A neutral Si atom on Ge's site in clean Ge(001)-2×1, strained by −3.0% in its plane (1.20 nm² cell) was studied in HSE06-D3(BJ)//r²SCAN+rVV10 (remark: r2SCAN+rVV10 missed its lab check), where its energy change on moving the atom from the ninth layer to the top layer equals 0.28 eV, its ΔE$_{seg}$ (L9 → L2), <0 favourable equals 0.06 eV, its E(layer 3, between dimer rows) − E(layer 9) equals 0.04 eV, its segregation energy from the ninth to the third atomic layer (under a dimer row), negative if favourable equals -0.02 eV, its energy change on moving the atom from the ninth to the fourth layer, between dimer rows equals 0.04 eV and its segregation energy from the ninth to the fourth atomic layer (under a dimer row), negative if favourable equals -0.03 eV.